[PET-OMat-S (machine-learned potential)] Hf7ZrC8 (space group C2/m): volume = 12.6 Å³/atom